{"formula": "interstitial H near the interface of HfO2 on GaAs(110)", "case": "1.7 Å into the amorphous HfO2 from interface 2, the lower (110) face of GaAs against HfO2, bonded to 1 O at charge +1, bonded to 1 Ga + 1 Hf at charge -1", "xc": "r²SCAN", "remark": "one site in one model; the H stays a proton, with its electrons on the stack's own atoms; its depth differs with its charge; the same calculation in HSE06 missed its lab check", "effective correlation energy U (charge 0) [eV]": -1.30}
{"formula": "interstitial H near the interface of monoclinic HfO2(001) on amorphous SiO2", "case": "0.2 Å into the amorphous SiO2 from interface 2, bonded to 1 O at charge +2, bonded to 1 Hf + 1 Si at charge -1", "xc": "r²SCAN", "remark": "one site in one model; includes a wider rearrangement of the stack; its rebonding leaves an atom further out short of a bond; the H stays a proton, with its electrons on the stack's own atoms; the same calculation in HSE06 missed its lab check", "effective correlation energy U (charge +1) [eV]": 4.83, "effective correlation energy U (charge 0) [eV]": -1.07}
{"formula": "near-interfacial V_O in an amorphous La2O3/HfO2 bilayer, both layers amorphous", "case": "site in the amorphous La2O3 film, 1.2 Å off interface 1, bonds to 1 hafnium and 3 lanthanum", "xc": "TASK", "remark": "one site in one model; the same calculation in HSE06 missed its lab check", "effective correlation energy U (charge 0) [eV]": 0.50, "effective correlation energy U (charge -1) [eV]": 0.28}
{"formula": "near-interfacial V_O in an amorphous HfO2/Al2O3 bilayer, both layers amorphous", "case": "a-HfO2 side, 1.9 Å from interface 1, site with 3 Hf nearest neighbors", "xc": "HISS", "remark": "one site in one model; the same calculation in HSE06 missed its lab check", "effective correlation energy U (charge 0) [eV]": 0.72, "effective correlation energy U (charge -1) [eV]": -0.15}
{"formula": "near-interface Ga vacancy, Al2O3 on As-terminated (001) In0.5Ga0.5As", "case": "2.4 Å from interface 1 toward the In0.5Ga0.5As bulk, top As-terminated (001) In0.5Ga0.5As/Al2O3 boundary, bonds to 4 As", "xc": "r²SCAN", "remark": "one site in one model; includes a wider rearrangement of the stack; the carrier is trapped on other atoms nearby; not converged with the cell's size; the same calculation in HSE06 missed its lab check", "effective correlation energy U (charge -2) [eV]": -0.24}
{"formula": "interstitial H near the interface of SiO2 on relaxed Si0.25Ge0.75(001)", "case": "site in a-SiO2 at 1.5 Å from interface no. 2, bound to 1 O in the +1 state and to 1 Si in the -1 state", "xc": "HISS", "remark": "one site in one model; the H stays a proton, with its electrons on the stack's own atoms; its depth differs with its charge; the same calculation in HSE06 missed its lab check", "effective correlation energy U (charge 0) [eV]": 0.38}
{"formula": "In vacancy near the In-terminated InAs(001)/HfO2 interface", "case": "3.5 Å into the InAs from interface 2, the lower cation-terminated (001) face of InAs against HfO2, at a site bonded to 4 As", "xc": "r²SCAN", "remark": "one site in one model; a nearby site is lower; a lower state of another sort isn't counted; not converged with the cell's size; the same calculation in HSE06 missed its lab check", "effective correlation energy U (charge -2) [eV]": -0.31}
{"formula": "N substituting for O near the a-SiO2/a-InGaZnO4 interface", "case": "a-SiO2 side, 5.5 Å from interface 1, site with 2 Si nearest neighbors", "xc": "r²SCAN", "remark": "one site in one model; not converged with the cell's size; the same calculation in HSE06 missed its lab check", "effective correlation energy U (charge +1) [eV]": -0.70}
{"formula": "Si vacancy near the Al2O3/Si(001) interface", "case": "3.0 Å into the Si from interface 2, the lower (001) face of Si against Al2O3, at a site bonded to 4 Si", "xc": "r²SCAN", "remark": "one site in one model; includes a wider rearrangement of the stack; not converged with the cell's size; the same calculation in HSE06 missed its lab check", "effective correlation energy U (charge -2) [eV]": 0.45}
{"formula": "interstitial H near the interface of pseudomorphic Al0.5Ga0.5N on GaN(0001)", "case": "2.6 Å into the Al0.5Ga0.5N from interface 2, the N face, (000-1), of GaN against Al0.5Ga0.5N, bonded to 1 Ga + 1 N at charge +1, bonded to 1 Al + 2 Ga at charge -1", "xc": "r²SCAN", "remark": "one site in one model; the same calculation in HSE06 missed its lab check", "effective correlation energy U (charge 0) [eV]": -1.62}
{"formula": "interstitial oxygen close to the interface between Al2O3 and Al0.25Ga0.75N(0001)", "case": "4.8 Å into the Al0.25Ga0.75N from interface 1, the Ga face, (0001), of Al0.25Ga0.75N against Al2O3, bonded to 2 Al + 2 Ga at charge +2, bonded to 3 Al at charge -2", "xc": "HSE06", "remark": "one site in one model; includes a wider rearrangement of the stack; the defect moves or rebonds away from this site; this method missed its lab check", "effective correlation energy U (charge +1) [eV]": -0.46, "effective correlation energy U (charge 0) [eV]": 2.71, "effective correlation energy U (charge -1) [eV]": -1.10}
{"formula": "near-interface P vacancy in a pseudomorphic In0.5Ga0.5As/InP(001) heterostructure", "case": "8.2 Å from the interface 1 plane, in InP, coordinated to 4 In", "xc": "TASK", "remark": "one site in one model; the same calculation in HSE06 missed its lab check", "effective correlation energy U (charge 0) [eV]": -0.19}
{"formula": "N substituting for O near the a-HfO2/a-In3GaZn2O8 interface", "case": "at a depth of 0.5 Å in amorphous In3GaZn2O8 from interface 1, with 1 Ga, 1 Hf and 1 Zn nearest neighbors", "xc": "HISS", "remark": "one site in one model; includes a wider rearrangement of the stack; not converged with the cell's size; the same calculation in HSE06 missed its lab check", "effective correlation energy U (charge +2) [eV]": 0.14, "effective correlation energy U (charge +1) [eV]": -0.38}
{"formula": "V_O near the a-Al2O3/1L-WSe2 interface", "case": "a-Al2O3 side, 5.5 Å from interface 2, site with 3 Al nearest neighbors", "xc": "r²SCAN+rVV10", "remark": "one site in one model; includes a wider rearrangement of the stack; an unsure charge correction; a lower structure may be missing; the same calculation in HSE06 missed its lab check", "effective correlation energy U (charge +1) [eV]": -0.89}
{"formula": "H_i close to the Ge(001)–GeO2 boundary", "case": "within amorphous GeO2, 0.3 Å off interface 2, attached to 1 O in charge state q = +1, to 1 O in charge state q = -1", "xc": "TASK", "remark": "one site in one model; includes a wider rearrangement of the stack; the H stays a proton, with its electrons on the stack's own atoms; the same calculation in HSE06 missed its lab check", "effective correlation energy U (charge 0) [eV]": -0.20}
{"formula": "Al vacancy in the near-interface region of Si3N4 on polar-face Al0.25Ga0.75N", "case": "d = 1.4 Å from interface 2 into Al0.25Ga0.75N, (000-1) N-face of Al0.25Ga0.75N abutting Si3N4, NN: 4 N", "xc": "r²SCAN", "remark": "one site in one model; includes a wider rearrangement of the stack; not converged with the cell's size; a broken-symmetry spin state; the same calculation in HSE06 missed its lab check", "effective correlation energy U (charge -1) [eV]": -0.07}
{"formula": "interstitial H atom in the vicinity of the a-Y2O3/a-SiO2 interface", "case": "5.6 Å into amorphous Y2O3 from interface 2, bonded to 1 O + 1 Y at charge +1 and to 4 Y at charge -2", "xc": "HSE06", "remark": "one site in one model; the H stays a proton, with its electrons on the stack's own atoms; its depth differs with its charge; this method missed its lab check", "effective correlation energy U (charge 0) [eV]": -2.06, "effective correlation energy U (charge -1) [eV]": 3.60}
{"formula": "interstitial O near the interface of amorphous Al2O3 on β-Ga2O3(-201)", "case": "3.1 Å into the amorphous Al2O3 from interface 1, bonded to 2 Al + 1 O at charge +2, bonded to 3 Al at charge -2", "xc": "HISS", "remark": "one site in one model; its depth differs with its charge; the same calculation in HSE06 missed its lab check", "effective correlation energy U (charge +1) [eV]": 1.20, "effective correlation energy U (charge 0) [eV]": 1.29, "effective correlation energy U (charge -1) [eV]": -0.99}
{"formula": "Sn on Si's site near the interface of SiO2 on Si0.75Ge0.25(001) strained to Si", "case": "1.1 Å into the amorphous SiO2 from interface 1, at a site bonded to 4 O", "xc": "TASK", "remark": "one site in one model; the same calculation in HSE06 missed its lab check", "effective correlation energy U (charge -1) [eV]": -1.09}
{"formula": "an O vacancy near the interface of Al2O3 on In-terminated InP(001)", "case": "0.1 Å into the amorphous Al2O3 from interface 1, the upper cation-terminated (001) face of InP against Al2O3, at a site bonded to 1 Al + 2 In", "xc": "TASK", "remark": "one site in one model; includes a wider rearrangement of the stack; not converged with the cell's size; a lower structure may be missing; the same calculation in HSE06 missed its lab check", "effective correlation energy U (charge +1) [eV]": -0.35}
{"formula": "interstitial O atom in the vicinity of the a-Al2O3/a-InGa3Zn2O8 interface", "case": "1.9 Å into the amorphous InGa3Zn2O8 from interface 1, bonded to 2 Ga + 1 Zn at charge +1, bonded to 1 Ga + 1 In + 1 Zn at charge -2", "xc": "r²SCAN", "remark": "one site in one model; includes a wider rearrangement of the stack; the defect moves or rebonds away from this site; not converged with the cell's size; its depth differs with its charge; the same calculation in HSE06 missed its lab check", "effective correlation energy U (charge -1) [eV]": -0.93}
{"formula": "In substituting for Hf near the a-HfO2/a-InGaZnO4 interface", "case": "a-HfO2 side, 1.5 Å from interface 1, site with 6 O nearest neighbors", "xc": "HISS", "remark": "one site in one model; includes a wider rearrangement of the stack; involves a charge at which the stack's own anions bond to each other; not converged with the cell's size; the same calculation in HSE06 missed its lab check", "effective correlation energy U (charge 0) [eV]": -1.45}
{"formula": "N on O's site near the interface of amorphous Al2O3 on amorphous InGaZnO4", "case": "2.7 Å into the amorphous InGaZnO4 from interface 2, at a site bonded to 1 Ga + 2 In + 1 Zn", "xc": "TASK", "remark": "one site in one model; a nearby site is lower; a lower state of another sort isn't counted; includes a wider rearrangement of the stack; an unsure charge correction; the same calculation in HSE06 missed its lab check", "effective correlation energy U (charge +2) [eV]": 0.20}
{"formula": "interstitial Si near the interface of SiO2 on Si(001) (model 3)", "case": "in a-SiO2, 4.2 Å from interface 1, nearest neighbours 4 O (q = +2) and 3 O + 1 Si (q = 0)", "xc": "HSE06", "remark": "one site in one model; the defect moves or rebonds away from this site; this method missed its lab check", "effective correlation energy U (charge +1) [eV]": 0.81}
{"formula": "interstitial F near the interface of amorphous HfO2 on amorphous InGa3Zn2O8", "case": "5.4 Å into the amorphous InGa3Zn2O8 from interface 1, bonded to 1 Ga at charge +1, bonded to 2 Zn at charge -1", "xc": "HSE06", "remark": "one site in one model; includes a wider rearrangement of the stack; involves a charge at which the stack's own anions bond to each other; the defect moves or rebonds away from this site; this method missed its lab check", "effective correlation energy U (charge 0) [eV]": -1.85}
{"formula": "interstitial H near the interface of amorphous La2O3 on amorphous SiO2", "case": "1.6 Å into the amorphous La2O3 from interface 2, bonded to 1 La + 1 O at charge +1, bonded to 4 La at charge -1", "xc": "HSE06", "remark": "one site in one model; includes a wider rearrangement of the stack; the H stays a proton, with its electrons on the stack's own atoms; not converged with the cell's size; its depth differs with its charge; this method missed its lab check", "effective correlation energy U (charge 0) [eV]": -1.94}
{"formula": "interstitial hydrogen near the interface of a HfO2/SiO2 stack on Si0.75Ge0.25(001) strained to the Si lattice", "case": "0.6 Å into the Si0.75Ge0.25 from interface 1, the upper (001) face of Si0.75Ge0.25 against SiO2, bonded to 2 Si at charge +1, bonded to 1 Si at charge -1", "xc": "HSE06", "remark": "one site in one model; its rebonding leaves an atom further out short of a bond; this method missed its lab check", "effective correlation energy U (charge 0) [eV]": -0.47}
{"formula": "Zn substituting for Al near the a-Al2O3/a-In3GaZn2O8 interface", "case": "a-Al2O3 side, 1.3 Å from interface 1, site with 4 O nearest neighbors", "xc": "HSE06", "remark": "one site in one model; includes a wider rearrangement of the stack; involves a charge at which the stack's own anions bond to each other; this method missed its lab check", "effective correlation energy U (charge 0) [eV]": -0.48}
{"formula": "interstitial O atom in the vicinity of the a-Hf0.5Zr0.5O2/a-SiO2 interface", "case": "within amorphous Hf0.5Zr0.5O2, 1.2 Å off interface 1, attached to 3 Zr in charge state q = +1, to 3 Zr in charge state q = -2", "xc": "HSE06", "remark": "one site in one model; includes a wider rearrangement of the stack; the defect moves or rebonds away from this site; not converged with the cell's size; this method missed its lab check", "effective correlation energy U (charge 0) [eV]": 1.75, "effective correlation energy U (charge -1) [eV]": -0.56}
{"formula": "Ga vacancy near the Al2SiO5/GaN(0001) interface", "case": "d = 1.5 Å from interface 2 into GaN, (000-1) N-face of GaN abutting Al2SiO5, NN: 4 N", "xc": "HISS", "remark": "one site in one model; the defect moves or rebonds away from this site; includes a wider rearrangement of the stack; not converged with the cell's size; the same calculation in HSE06 missed its lab check", "effective correlation energy U (charge +3) [eV]": 0.67, "effective correlation energy U (charge +2) [eV]": 0.67}
{"formula": "interstitial hydrogen close to the interface between HfO2 and GaN(0001)", "case": "GaN side of interface 2, 2.4 Å in, N face (000-1) against HfO2, bonds to 1 N when q = +1, to 3 Ga when q = -1", "xc": "HSE06", "remark": "one site in one model; its depth differs with its charge; this method missed its lab check", "effective correlation energy U (charge 0) [eV]": -4.07}
{"formula": "near-interfacial germanium vacancy in a SiO2/Si0.5Ge0.5 heterostructure ((001) orientation, Si0.5Ge0.5 strained to match Si)", "case": "distance into Si0.5Ge0.5 from interface 2: 4.9 Å, first coordination shell of 2 Ge and 2 Si", "xc": "HISS", "remark": "one site in one model; not converged with the cell's size; the same calculation in HSE06 missed its lab check", "effective correlation energy U (charge 0) [eV]": 0.32}